Simulation summary

crystal  system  method  result
CoSnZn  thin film exposing the (100) face, about 10 Å thick (on the ordered crystal's own axes), with Cu for the outermost Co  r2SCAN  calculated electronic band gap 0.00 eV
Hf2InNi4Zn  thin film exposing the (10-10) face, about 7 Å thick  r2SCAN  near-Fermi-level density of states (DOS, window half-width ≈ 0.2 eV) 0.529 states/eV per atom